First-principles data

formula & system & method & remark & shortest bond from adsorbate In to surface F [Å] & shortest bond from adsorbate C to surface Al [Å] & largest change in d(In–C) from the free to the adsorbed molecule [Å] & largest change in d(C–H) from the free to the adsorbed molecule [Å] \\
\hline
InMe3 adsorbed on AlN(0001), with three F for every four top Al atoms & undissociated, 1.00 molecules/nm² & r²SCAN+rVV10 & partly dissociated, with a bond stretched by over 18%; the slab has an unscreened polarization field; at best metastable, as a reacted form is lower in r2SCAN+rVV10; a bond of the surface opens & 2.20 & 2.00 & 0.517 & 0.013 \\